[HSE06] F6LuNaRb2 (P2_1/c, No. 14): calculated minimum direct band gap = 8.46 eV, volumetric mass density = 4.57 g/cm^3
[HSE06] arsenopyrite (iron arsenic sulfide): calculated minimum direct band gap = 1.65 eV; vs measured: band gap 0.78 eV
[HSE06] Mg3Zn3N4 (I213): calculated minimum direct band gap = 1.86 eV, volumetric mass density = 4.58 g/cm^3
[r2SCANh] LaO6Ra2Ta (I4/m, No. 87): calculated minimum direct band gap = 4.91 eV, volumetric mass density = 8.65 g/cm^3, formation energy with respect to competing phases = -46 meV per atom
[r2SCAN+rVV10] Ca3YSb3 (R3c): calculated minimum direct band gap = 0.86 eV
[r2SCAN+U] spinel In2MnO4: calculated minimum direct band gap = 1.51 eV
[r2SCANh] Ba2O6SrW (I4/m, No. 87): calculated minimum direct band gap = 4.29 eV, volumetric mass density = 6.78 g/cm^3, formation energy with respect to competing phases = -39 meV per atom
[r2SCANh] ordered Mg0.5Zn0.5S (Pna2_1, No. 33): calculated minimum direct band gap = 4.11 eV, volumetric mass density = 3.02 g/cm^3, formation energy with respect to competing phases = 22 meV per atom